Crystal & Symmetry & Theory & Result \\
\hline
Hf3MnAl3Si2 & P-62m & r²SCAN & magnitude of m_s(Mn) with SOC 1.91 μB \\
Cs2Pd3US6 (cesium palladium uranium sulfide) & Fmmm & r2SCAN+rVV10 & magnitude of m_s(U) with SOC 1.66 μB; total spin mag. moment incl. SO coupling 1.89 μB per formula unit \\
WFeP (tungsten iron phosphide) & Pnma & r²SCAN & magnitude of m_s(W) with SOC 0.15 μB \\
PuTa4O11 & P6322 & r2SCAN+U & magnitude of m_s(Pu) with SOC 4.48 μB; total spin mag. moment incl. SO coupling 5.75 μB per formula unit \\